{"compound": "ordered Sn2ZnS1.5Se1.5", "space_group": "C2/m, monoclinic", "method": "SOGGA", "remark": "doubtful: it includes the strain energy of another functional's geometry", "E_f [eV per atom]": -0.40}